First-principles data

[RPBE on r²SCAN geometries] MoC (space group P-6m2), vacancy-assisted In migration, on C's site, paired with a vacancy of C, rich limits set by the pure elements or spontaneous vacancies, ignoring other compounds (remark: the same calculation in r2SCAN missed its lab check; an upper bound; diffusion in real samples may be far faster): Q with thermal equilibrium vacancies (Mo-rich limit) = 3.45 eV, Q with thermal equilibrium vacancies (C-rich limit) = 3.82 eV